Calculated properties

| Compound | System | Functional | Remark | Result |
|---|---|---|---|---|
| cuprite Cu2O(111) on top of zircon-type YVO4(110) | - | r²SCAN+rVV10 with HSE06 band edges | - | valence band discontinuity ΔE_v (positive if higher in Cu2O) 3.08 eV; conduction band discontinuity ΔE_c (positive if higher in Cu2O) 0.58 eV |
| monoclinic SrGeO3(10-1) covered by face-centered cubic Rh(110) | - | r²SCAN+rVV10 with HSE06 band edges | this method failed a lab check: a barrier's change between two metals on one substrate | barrier height Φ_Bn 1.32 eV; barrier height Φ_Bp 3.94 eV |
| orthorhombic Sc2S3(001) with a tetragonal WSi2(001) overlayer | - | r²SCAN+rVV10 | - | shortest interatomic distance across the interface 2.26 Å; interface dipole Δ 0.25 eV |
| Fm-3m YSb(100) on C2/c SrGeO3(10-1) | - | r²SCAN+rVV10 | - | shortest interatomic distance across the interface 2.00 Å; interface dipole Δ 0.41 eV |
| Sr/3C-SiC(110) Schottky contact | - | r²SCAN with HSE06 band edges | this method failed its lab check | barrier height Φ_Bn 0.75 eV; barrier height Φ_Bp 1.47 eV |
| W(111)/1L-Sb2Te3 junction | - | r²SCAN+rVV10 with HSE06 band edges | the sheet didn't stay whole; this method failed a lab check: a barrier's change between two contacts, against spectra | barrier height Φ_Bn 0.023 eV; barrier height Φ_Bp 0.711 eV |
| Si(001)/TiSi(101) heterointerface with As atoms occupying Si sites | areal density 1.69 × 10¹⁴ cm⁻² | DFT-HSE06 | a nearly equal site gives another shift; an idealized interface; the same calculation in r2SCAN failed its lab check | electron Schottky barrier height 0.23 eV; Schottky barrier height for holes 0.93 eV |
| MoNi3/Ge(110) Schottky contact | - | DFT-r2SCAN | - | interface energy 0.57 J m-2 |
| AuCu/H-terminated diamond(110) Schottky contact | - | r²SCAN with HSE06 band edges | this method failed its lab check | barrier height Φ_Bn 4.89 eV; barrier height Φ_Bp 0.41 eV |
| P63/mmc Ti2AlC(0001) on R-3m Ba3P2O8(0001) | - | r²SCAN+rVV10 | this method failed a lab check: work of separation | ideal work of separation (W_sep) 0.64 J m-2 |
| cubic YPd3(100) with a D03 LaMg3(100) overlayer | - | r²SCAN+rVV10 | - | ideal work of separation (W_sep) 3.29 J m-2; shortest interatomic distance across the interface 2.49 Å; Φ(LaMg3) − Φ(YPd3) -1.54 eV |
| cubic InP(100) on top of chalcopyrite CuAlTe2(001), coincidence cell 2 | - | DFT-HSE06 | not checked against measurements | valence band discontinuity ΔE_v (positive if higher in InP) -0.84 eV; conduction band discontinuity ΔE_c (positive if higher in InP) -1.56 eV |